Computed values

When high quartz (SiO₂) is calculated with DFT-LDA, the energy relative to the Pna21 phase is 2.13 meV/atom.

We ran DFT (PBEsol) on Sc₂O₃ in R3̄c, rhombohedral and found that its energy relative to the Pna21 phase is -54.84 meV/atom.

We ran WC on ZnGeN2 in P21/c (remark: doubtful: it includes the strain energy of another functional's geometry) and found that its energy relative to the Pna21 phase is 79.25 meV/atom.